Bi2NiO5 (space group P2_1/c); r2SCAN+U+rVV10; atomic volume 12.8 Å3/atom
Zn2S3 (space group Pmn2_1); r2SCAN+rVV10; formation energy -0.74 eV per atom
NbVO4F2 (space group P2_1/c); r2SCAN+rVV10; calculated Eg^dir 2.93 eV
Ta3Fe3BiSb2 (space group P3m1), (11-20) surface, no spin; r2SCAN; vacuum work function 4.15 eV